Calculated properties

| formula | space group | functional | density of electronic states g(E) within roughly 0.4 eV on either side of the Fermi level [states/eV per atom] |
|---|---|---|---|
| Al7Cu2NiPt2 | Cm | r2SCAN+rVV10+SOC | 0.413 |